Within r2SCAN, Yb6Nb13C18 in R-3 is found to have a cell volume per atom of 12 A^3/atom.

Within r2SCAN+rVV10, Mg2Be6Te7Se in #115 is found to have a cell volume per atom of 24 A^3/atom.

CuBe7Zn4 in R-3m was studied in r2SCAN, where its cell volume per atom equals 10 A^3/atom.

Within r2SCAN, ZnBe3Te4 (zinc beryllium telluride) in #31 is found to have a cell volume per atom of 24 A^3/atom.

Within r2SCANh, Ba23HgMo8O48 (barium mercury molybdenum oxide) in #2 is found to have a magnetization M of 0.0 μ_B/atom.

Within r2SCAN, the (0001) face of Al2V4O9 (aluminum vanadium oxide) in #165 (remark: on (0001), next to V) is found to have a r2SCAN H2(g) dissociative chemisorption barrier of 0.35 eV, an ETS for H2 dissociation in r2SCAN of 0.35 eV and a dissociative chemisorption energy of H2 with fragments on neighbouring sites at the r²SCAN level of 0.31 eV.

Within r2SCAN+rVV10, the (1 1 0) face of ordered GeSe1.5S0.5 in #5 (remark: from the mean of two faces 0.3 eV apart) is found to have a depth of the valence band maximum below the vacuum level in semilocal DFT of 6.25 eV and an EA (semi-local DFT) of 4.35 eV.

Within r2SCAN, Ru3Ta4O14 (ruthenium tantalum oxide) in #136 is found to have a density ρ of 8.73 g/cc, a cohesive energy Ec of 6.65 eV atom⁻¹ and a density of states at the Fermi energy of 0.226 per eV per atom.

The (1 0 0) face of Nb14S5 (niobium sulfide) in #62 was studied in r2SCAN (remark: on (100), with the saddle 0.44 eV below the gas), where its r2SCAN H2(g) dissociative chemisorption barrier equals 0 eV.

Within r2SCAN, Pd2SbAs2P in #13 is found to have a magnetization M of 0.0 μ_B/atom.

Ca3TeO6 (tricalcium tellurate) in #14 was studied in HSE06, where its calculated direct band gap equals 5.82 eV, its density ρ equals 4.40 g/cc and its formation energy ΔEcp relative to the most competing phases equals 16 meV/atom.

The (111) surface of ZrTl2 in P4/mmm was studied in r2SCAN, where its γ_surf equals 0.8 J/m².

Within the study of a defect (r2SCAN+rVV10, against HSE06's band edges, with one trapped carrier's self-interaction removed), the Na_Ca defect in CaHgO2 (calcium mercury oxide) in #166 is found to have a defect formation energy at mid-gap under the most favorable growth conditions of 0.77 eV.

Within r2SCAN, the (1 1 0) face of Li3Bi3Te2O12 in #230 is found to have a γ_surf of 0.8 J/m².

ilmenite magnesium metastannate was studied in HSE06+D3, where its calculated E_gap equals 4.8 eV. Experimentally, MgSnO3 (phase not stated) has an optical gap of 3.38 eV (film, direct allowed, spray-deposited from 1:1 Mg:Sn solution, annealed at 500 C, Tauc plot).

Within r2SCAN, δ-MoN in P63mc (no spin) is found to have a density ρ of 9.09 g/cc, a cohesive energy Ec of 5.72 eV atom⁻¹ and a density of states at the Fermi energy of 0.338 per eV per atom. When MoN (hexagonal) is measured, the density is 9.18 g/cm³ (theoretical density).

Within HSE06, ordered Sn0.25Ge0.25Si0.5 in #122 is found to have a calculated E_gap of 1.0 eV.

Within r2SCAN, the (2 1 1) face of BiPdTe (bismuth palladium telluride) in #198 is found to have a γ_surf of 0.6 J/m².

the Y-Au-Al compound Y2AuAl in #225 was studied in r2SCAN, where its G equals 30.7 GPa and its modulus of elasticity in tension equals 81.5 GPa.

Interstitial H in Cu3Cd2Zn2Al3Te8Se2 in C2 was studied in r2SCAN, against HSE06's band edges, where its donor energy level below the bottom of the conduction band equals 1.08 eV, its trap depth of the deepest defect level, relative to the nearest band edge equals 0.77 eV, its acceptor charge transition level referenced to the VBM equals 0.77 eV and its ΔE_form(H_i, q = +1) at the VBM equals 0.93 eV.

Within r2SCAN, the (0 1 1) face of CrNi14Si (chromium nickel silicide) in #47 (remark: on the CrNi7 side of (011), with the saddle 0.18 eV below the gas) is found to have a r2SCAN NH3(g) dissociative chemisorption barrier of 0.00 eV.

Within r2SCAN, the Rh-Cd-Sn compound RhCdSn in #38 is found to have a density ρ of 8.85 g/cc, a formation energy ΔEcp relative to the most competing phases of 67 meV/atom, a cohesive energy Ec of 3.53 eV atom⁻¹ and a density of states at the Fermi energy of 0.46 per eV per atom.

Within r2SCAN, Ba6Lu6RhPd24Zn8 in #221 is found to have an E_form of -0.7 eV atom⁻¹.

The (1 2 0) face of NiS (nickel sulphide) in #84 (spin-restricted) was studied in r2SCAN, where its work function Φ equals 5.3 eV.